Computed values

Formula	Space group	System	Functional	Remark	Result
monoclinic HfO2	P21/c	Ni on Hf's site, charge 0, spin 1, about C1 symmetry, nucleus: Ni with 6 O at 1.86 to 2.18 Å, part of the defect and with the most spin	DD-PBE0 on HSE06 geometries	not checked against measurements; the ground state is unsure	eQV_zz/h for ⁶¹Ni -32.4 MHz
a-In–Ga–Zn–O with cation ratio In:Ga:Zn = 1:1:4	-	O atom (neighbours Zn at 1.93 Å (which has 4 O), Zn at 1.96 Å (4 O), Zn at 1.97 Å (4 O), Zn at 2.03 Å (4 O)), quenched sample #4, defects: none, rearranged to lower energy, broadening: 1 eV, energy calibration: measured ZnO peak	r2SCAN with a full core hole	such values missed their lab check; a learned potential made the glass	O K-edge absorption onset at a cross section of 0.25 Mb 532.28 eV; centroid energy of the O K-edge absorption spectrum between 528 and 548 eV 538.58 eV; energy of the 1st of 3 peaks in the oxygen K-edge X-ray absorption spectrum 536.2 eV; O K-edge absorption peak energy (2nd of 3 peaks) 539.4 eV; energy of the 3rd of 3 absorption maxima at the oxygen K edge 546.0 eV
cyclo[C(O)CH₂CH₂CHCHCH₂CH₂CH]* → cyclo[C(O)CH₂CHCHCHCH₂CH₂CH]* + H* on Cu(111)	-	-	rev-vdW-DF2	-	C-H bond length in the transition state (breaking bond) 1.62 Å; TS imaginary mode frequency with a frozen slab (absolute value) 1023 cm-1; net Bader charge on the adsorbate in the activated complex -0.79 e; ZPE(TS) − ZPE(reactant state) -0.19 eV
aluminum substituted for hafnium at the head-to-tail 90° domain wall on the (011) plane of HfO₂ (space group Pca2_1)	-	(a,c,b) twin with b↔c, q = -1 defect at (0, 0, 0) in nonpolar parent cell coordinates, DW area 74 Å² per defect	r2SCAN+rVV10	-	minimum bond length at Al in the minimum-energy configuration at the domain wall 1.92 Å; QTAIM (Bader) net charge of Al at its lowest-energy position at the domain wall 2.60 e; d_min(Al) in the preferred domain 1.91 Å; Bader charge of Al in its preferred domain 2.60 e
bare (110)-oriented molybdenum surface	-	Si atom (bonded to O and 3 C) of intact adsorbed SiMe3(OMe), coverage = 0.89/nm2	r2SCAN ΔSCF on r2SCAN+rVV10 geometries	not checked against measurements	initial-state part of the Si 2p3/2 shift (relative to Si bonded to O and 3 C in gaseous SiMe3(OMe), after adding the adsorbate-free surface's work function) 1.91 eV
reaction MoO2Br2(g) + 5 SiH3CH3(g) → MoSi2(s) + SiBr2(g) + 2 SiO(g) + 15/2 H2(g) + 5 CH3(g)	-	-	optB88-vdW//rev-vdW-DF2	this method missed its lab check, putting depositions too far uphill	ΔE_rxn (electronic) 12.63 eV; Gibbs free energy change at 200 °C for gaseous reactants and products each at 1 bar 5.95 eV; Gibbs free energy change at 300 °C for gaseous reactants and products each at 1 bar 4.75 eV; Gibbs free energy change at 400 °C for gaseous reactants and products each at 1 bar 3.54 eV
β-Si3N4	P63/m	Ge on Si's site next to a vacancy of N, on the N site with 3 Si neighbours at a mean 1.73 Å, net spin 1 μB at charge 0 and 0 μB at charge -1, in a metastable form at charge -1	r2SCAN meta-GGA	such barriers missed their lab check, and real ones can be far lower	classical electron-capture energy barrier from the crossing of the configuration-coordinate curves, initial charge 0 0.63 eV; nonradiative electron capture barrier in the Marcus approximation, charge state 0 before capture 0.56 eV; classical hole capture barrier at charge -1 from the configuration coordinate diagram 0.64 eV; Marcus barrier height for hole trapping at the defect with charge -1 0.46 eV
elementary reaction CH₂NH* → CH₂* + NH* on the Sc–Si termination of ScSi(010) (indices for a cell with c < a < b)	-	-	RPBE//rev-vdW-DF2	not checked against measurements; the program warned about an electronic state	reaction energy with each species adsorbed separately 0.22 eV